DFT results

r2SCAN run on Sc3Ru2Co (Cmmm) finished: volume per atom = 15.9 Å³/atom
r2SCAN run on Ti₂Cr (I4/mmm) finished: volume per atom = 15.1 Å³/atom
PBEsol run on ordered LiLuPdSi₀.₅Ge₀.₅ (P3m1), (3+3) SL (remark: doubtful) finished: total (electronic + ionic) dielectric constant = 26.0
HSE06 run on CsAuSeS (P2/m), (4+4) SL finished: density = 5.761 g cm⁻³, average nearest-neighbor distance = 2.726 Å, lattice parameter a = 8.317 Å, length of lattice vector b = 3.663 Å, lattice parameter c = 16.69 Å, conventional unit-cell parameter β = 90.00 deg